Calculated properties

crystal; case; functional; remark; energy of the parent bulk crystal relative to the bulk monoclinic (P21/c) phase [meV per cation]
t-ZrO₂ (100) slab in vacuum (P42/nmc, 4 cation layers); hkl relative to a 3.6 Å × 3.6 Å × 5.2 Å cell, unpassivated; r2SCAN on r2SCAN+rVV10 geometries; not checked against measurements; 79.8
free-standing (101) slab of polar orthorhombic (Pca21) HfO₂ with 8 cation layers; polar along c, unpassivated, lateral cell optimized, areas and face polarities as cut; one-shot HSE06 on r2SCAN+rVV10 orbitals and geometries; not checked against measurements; 71.9
free-standing (011) slab of polar orthorhombic (Pca21) Hf₀.₅Zr₀.₅O₂ with 8 cation layers; polar axis c, Hf and Zr in alternate planes, with 1 × (O²⁻ added on the positive face and O²⁻ taken off on the negative face) per 37 Å² cell; r2SCAN on r2SCAN+rVV10 geometries; not checked against measurements; 54.6